Simulation summary

crystal & symmetry & case & method & remark & result & experimental value \\
\hline
beta-sulphur trioxide & - & - & r2SCAN & - & mass density 2.39 g/cc; E$_{compound}$ − E$_{competing}$ phases -186 meV atom⁻¹; cohesive energy E$_c$ 3.99 eV atom⁻¹ & density = 2.42 g/cm³ (asbestos-like form); SO3 (phase not stated): cohesive energy = 1480.8 kJ/mol (298 K) \\
indium germanate & Fd$\bar{3}$m & - & r2SCAN & - & mass density 7.00 g/cc; E$_{compound}$ − E$_{competing}$ phases -8 meV atom⁻¹; cohesive energy E$_c$ 4.79 eV atom⁻¹ & - \\
AgSb$_2$Te$_4$ & R3m & - & r2SCAN+rVV10 & - & atomic volume 29.4 Å³ per atom & - \\
La$_3$Pd$_4$(11$\bar{2}$0) slab & R$\bar{3}$ & - & r2SCAN+rVV10 & - & surface energy γ 1.19 J/m^2 & - \\
(001)-oriented Si slab with 1 fewer Si and an extra 1 C, 2 F and 1 H (arrangement 78123e) & - & - & our DFT code (PBEsol) & - & energy relative to the initial configuration -0.18 eV & - \\
CsLu$_4$In$_5$ & P4/mmm & - & PBE & - & atomic volume 28.7 Å³ per atom & - \\
SnSe, doped with 10^19.1 cm⁻³ Ag, grown at 700 °C with anion share 1 & - & - & VASP (PBEsol) & - & decimal logarithm of the hole number density per cubic centimetre 20.49; log₁₀ of the charge carried by compensating defects in e per cm³ 16.19; solute supersaturation Δμ -0.235 eV & - \\
ZnBe$_2$S$_3$ & Imm2 & - & r2SCAN & - & elastic shear modulus 56 GPa; Young modulus 138 GPa & - \\
thorium nitride fluoride(101) slab & P4/nmm & - & r2SCAN+D4 & perhaps lowered by a distortion & surface energy γ 0.93 J/m^2 & - \\
LiMgPd & Amm2 & no spin & r2SCAN & - & ΔH$_f$ -0.47 eV atom⁻¹ & - \\
BaYF$_5$ & C2/c & - & r2SCAN & - & atomic volume 15.0 Å³ per atom & - \\
Ca$_2$IrB(11$\bar{2}$0) slab & P$\bar{3}$m1 & - & r2SCAN & - & surface energy γ 1.10 J/m^2 & - \\
hexagonal yttria(0001) slab & P$\bar{3}$m1 & - & r2SCAN & - & surface energy γ 0.91 J/m^2 & Y2O3 (cubic, Ia-3): mean surface energy = 1.66 J/m² (surface enthalpy) \\
SiMe2(CCC(F)(F)F)(NMe2), 200 °C & - & - & our DFT code (PBE-D3) & - & transition-state energy on oxide 0.24 eV; energy change for the reaction on oxide -0.62 eV & - \\
Zr2RePd & Fm-3m & (331) surface & r2SCAN+rVV10 & - & vacuum work function 3.91 eV & - \\
Ca$_5$Pd$_2$Bi & I4/mcm & - & LDA & - & atomic volume 26.4 Å³ per atom & - \\